With transition-state theory on rev-vdW-DF2//r2SCAN+rVV10 (no better than guessing on published processes), we obtain for the initial uptake of tricarbonyl(trimethylenemethane)ruthenium with no inhibitor on Co(0001), with a full layer of H in fcc hollows versus amorphous SiO2 with 4.1 OH per nm² (precursor at 10 Pa) (remark: this method missed its lab check on sticking probabilities; first steps on ideal surfaces, not a film's selectivity; one patch of a glass that a learned potential made; the reference surface relaxed to a lower form; the slab has a lower form; this approach missed its lab check on selectivity; uptake on H-covered Co may be too low) a log10 of the uptake rate on H-covered Co over that on SiO2 (150 °C) of -18.8.